DFT results

At the GGA-PBEsol level, the (1 1 0) surface of fluorite-type LaH2 (space group Fm-3m) (7.9 Å thick) shows a mean density of states in a window of roughly ±0.2 eV centred on EF of 0.317 states/eV per atom. At the WC level, hexagonal MnZnO2 (space group P-6m2) (remark: not the ground state) shows a mean density of states in a window of roughly ±0.2 eV centred on EF of 0.147 states/eV per atom, a spin polarization near the Fermi level of 80.02 % and a largest local spin magnetic moment μ_spin of 4.490 μ_B. According to GGA-PBE, L12 La3In has a mean density of states in a window of roughly ±0.2 eV centred on EF of 1.407 states/eV per atom and a Fermi-surface average of vF of 2.812 10⁵ m/s. According to GGA-PBEsol, the (100) surface of WMoGe2Si2 (space group C2/m) (12.0 Å film) has a mean density of states in a window of roughly ±0.2 eV centred on EF of 0.567 states/eV per atom. According to GGA-PBEsol, the (1 1 1) surface of L12 Pd3Fe (4.4 Å thick) has a mean density of states in a window of roughly ±0.2 eV centred on EF of 1.017 states/eV per atom, a spin polarization near the Fermi level of -54.97 % and a largest local spin magnetic moment μ_spin of 3.233 μ_B. According to GGA-PBEsol, the (1 0 0) surface of ThCr2Si2-type BaPd2As2 (8.9 Å thick) has a mean density of states in a window of roughly ±0.2 eV centred on EF of 0.390 states/eV per atom. According to r²SCAN, the (1 1 0) surface of tetragonal Nb2TaCN2 (space group I4mm) (8.8 Å thick) has a mean density of states in a window of roughly ±0.2 eV centred on EF of 0.383 states/eV per atom. At the GGA-PBEsol level, the (1 1 0) surface of Heusler Ni2MnSn (8.4 Å thick) shows a mean density of states in a window of roughly ±0.2 eV centred on EF of 0.626 states/eV per atom, a spin polarization near the Fermi level of -31.24 % and a largest local spin magnetic moment μ_spin of 3.783 μ_B. At the AM05 level, the (0 1 0) surface of orthorhombic HfTiSi4 (space group Amm2) (5.4 Å thick) shows a mean density of states in a window of roughly ±0.2 eV centred on EF of 0.800 states/eV per atom. At the GGA-PBE level, the (1 0 0) surface of orthorhombic WMo (space group Cmmm) (11.1 Å thick) shows a mean density of states in a window of roughly ±0.2 eV centred on EF of 0.913 states/eV per atom. According to GGA-PBE, the (1 1 0) surface of orthorhombic CoNiB2 (space group Amm2) (6.2 Å thick) has a mean density of states in a window of roughly ±0.2 eV centred on EF of 0.481 states/eV per atom. At the r²SCAN level, the (001) surface of K (space group Im-3m) (7.8 Å film) (remark: doubtful) shows a mean density of states in a window of roughly ±0.2 eV centred on EF of 0.856 states/eV per atom. At the GGA-PBEsol level, a (100) surface slab of MnCoF4 (t_film ≈ 10 Å, surface ∥ parent {110}_tet, Cl replacing the outermost F) shows a mean density of states in a window of roughly ±0.2 eV centred on EF of 0.494 states/eV per atom, a spin polarization near the Fermi level of -21.34 % and a largest local spin magnetic moment μ_spin of 4.149 μ_B. According to LDA, a (111) surface slab of Ru (ca. 13 Å thick, outermost ruthenium exchanged for rhodium) has a mean density of states in a window of roughly ±0.2 eV centred on EF of 1.142 states/eV per atom. At the LDA level, a 2D form of rhombohedral VGe2As (space group R3m) (1L nanosheet) shows a mean density of states in a window of roughly ±0.2 eV centred on EF of 0.424 states/eV per atom. According to r²SCAN, the (1 1 0) surface of B2 CoFe (space group Pm-3m) (8.0 Å thick) has a mean density of states in a window of roughly ±0.2 eV centred on EF of 0.459 states/eV per atom, a spin polarization near the Fermi level of -33.50 % and a largest local spin magnetic moment μ_spin of 3.127 μ_B. According to GGA-PBE, monoclinic Ni2GeSi (space group P2_1/m) has a mean density of states in a window of roughly ±0.2 eV centred on EF of 0.265 states/eV per atom. At the revPBE+D3(BJ) level, the (10-10) surface of In (space group P63/mmc) (14.5 Å film) shows a mean density of states in a window of roughly ±0.2 eV centred on EF of 0.486 states/eV per atom. According to GGA-PBEsol, the (11-20) surface of rhombohedral WSiC2 (space group R3m) (9.3 Å thick) has a mean density of states in a window of roughly ±0.2 eV centred on EF of 0.400 states/eV per atom. At the r²SCAN level, the (1 0 0) surface of monoclinic CuSn4AuBi4 (space group C2) (13.2 Å thick) shows a mean density of states in a window of roughly ±0.2 eV centred on EF of 0.420 states/eV per atom. At the r²SCAN level, IrGe (space group Pnma) shows a mean density of states in a window of roughly ±0.2 eV centred on EF of 0.510 states/eV per atom. According to GGA-PBEsol, the (11-20) surface of LiFeSSe (space group P3m1) (3.5 Å film) (remark: doubtful) has a mean density of states in a window of roughly ±0.2 eV centred on EF of 1.263 states/eV per atom. According to rVV10, 2H-TaS2 has a mean density of states in a window of roughly ±0.2 eV centred on EF of 0.827 states/eV per atom. At the GGA-PBE level, a (100) surface slab of Pt2GeSi (ca. 7 Å thick, in the ordered crystal's own setting, outermost Ge sites occupied by Pb) shows a mean density of states in a window of roughly ±0.2 eV centred on EF of 0.389 states/eV per atom. According to GGA-PBEsol, the (1 1 0) surface of fluorite-type CoSi2 (5.6 Å thick) has a mean density of states in a window of roughly ±0.2 eV centred on EF of 0.490 states/eV per atom. According to GGA-PBE, the (110) surface of PtGa (space group P213) (6.9 Å film) has a mean density of states in a window of roughly ±0.2 eV centred on EF of 0.309 states/eV per atom. At the GGA-PBE level, trigonal In3AsSb2 (space group P3m1) (remark: doubtful) shows a mean density of states in a window of roughly ±0.2 eV centred on EF of 0.037 states/eV per atom. According to PBE+D3(BJ), a 2D form of monoclinic TiSnS4 (space group Cm) (3-layer) (remark: doubtful) has a mean density of states in a window of roughly ±0.2 eV centred on EF of 0.147 states/eV per atom. At the GGA-PBE level, tetragonal HfZrN2 (space group P4/mmm) shows a mean density of states in a window of roughly ±0.2 eV centred on EF of 0.311 states/eV per atom, a Fermi-surface average of vF of 10.17 10⁵ m/s, a GH of 154.1 GPa, a VRH Young's modulus of 386.1 GPa, a C11 of 463.2 GPa and a C12 of 211.8 GPa. At the GGA-PBE level, the (10-10) surface of hexagonal YAuSn (space group P6_3mc) (12.2 Å thick) shows a mean density of states in a window of roughly ±0.2 eV centred on EF of 0.474 states/eV per atom. According to GGA-PBEsol, the (10-10) surface of hexagonal Pt2Si (11.2 Å thick) has a mean density of states in a window of roughly ±0.2 eV centred on EF of 0.269 states/eV per atom. According to GGA-PBE, L12 AgPt3 (space group Pm-3m) has a mean density of states in a window of roughly ±0.2 eV centred on EF of 0.907 states/eV per atom and a Fermi-surface average of vF of 4.303 10⁵ m/s.